Simulation summary

suolunite (Ca2Si2O5(OH)2·H2O) by r2SCAN, static, by perturbation theory => maximum static nonlinear optical coefficient d over all directions for parallel polarisations 0.80 pm/V, powder d_eff in the static limit 0.49 pm/V